Calculated properties

According to r2SCAN on r2SCAN+rVV10 geometries, a surface Ir atom (bonded to 9 Ir, and to F of the adsorbate; level with the adsorbate-free surface's top heavy atom; one of 3 alike) beside reacted ClF3 (split into Cl (on Ir) and 3 × F (on Ir)) on pristine Ir(111) (areal coverage of 0.98 per square nanometer) (remark: other products may be lower) has a ground-state Bader charge of Ir of 0.33 e and a net Bader charge of the core-ionized iridium atom, core-hole charge included of 0.14 e.